Calculated properties

CoIr₄, thin (0001)-oriented layer, parent-cubic {111} orientation, thickness of about 11 Å, with replacement of the outermost iridium by platinum by LDA+SOC => DOS within ~0.2 eV of EF 1.129 states/eV per atom, maximum site-projected spin moment 1.139 Bohr magnetons, largest single-atom μ_orb (magnitude) 0.077 Bohr magnetons